Simulation summary

Task: estimate the r2SCAN result for Hf₄CN₃ in Cmmm.
Answer: width of the clear window above the lowest plasmon 0.00 eV, width of the hyperbolic range of photon energy 0.00 eV, chroma C* 34, lightness L* 92, redness a* -7 and yellowness b* 34